- Mo in Im-3m, (100) cleavage through a layer of interstitial N, Γ_N = 2.52 nm⁻² (1 per 4 primitive 2D cells), cell charge q = 0, cut between atomic planes spaced by 1.58 Å, post-cleavage state with N on the geometry-optimized surface: DFT (r2SCAN) (remark: r2SCAN probably overstates the clean faces' magnetism) partial charge on nitrogen from Bader analysis -1.43 e, shortest N-Mo interatomic distance 2.115 angstrom, height of nitrogen relative to the outermost substrate atom 0.53 angstrom